Computed values

| crystal | symmetry | case | functional | shortest Se–Se distance [Å] |
|---|---|---|---|---|
| triclinic Cs3Ca3SeI8 | P1, #1 | middle impurity pair | HSE06 | 2.405 |
| triclinic Li10Ga2SeS7 | P-1, #2 | middle impurity pair | HSE06 | 5.552 |
| triclinic Y3CuSnSeS6 | P1, #1 | middle impurity pair | HSE06 | 5.031 |